DFT results

- Si2GeSn [P-6m2], neutral Sn vacancy, 32-atom cell, from the pure elements: MACE-MPA-0 (machine-learned potential) E_form 1.38 eV
- marshite (CuI), neutral vacant copper site (VCu), 32-atom cell, Cu-rich growth conditions: GGA-PBE E_form -0.43 eV